Crystal; Case; Theory; Remark; Oxygen-17 quadrupolar coupling C_Q [MHz]
InGaZnO4 in the amorphous phase; "O atom (bonded to 2 In and 1 Ga; 2.87 Å from the defect) at an O vacancy holding one H (charge -1; as H on metal; the missing O was bonded to 3 In and 1 Zn; nearest metals Zn at 1.6 Å, In at 1.9 Å, In at 2.4 Å, In at 2.4 Å and Ga at 3.5 Å)"; LAK on r2SCAN geometries; "such values missed their lab check; a learned potential made the glass; metals trap two of the electrons, and in HSE06 such forms are almost never as stable as charge +1"; 4.80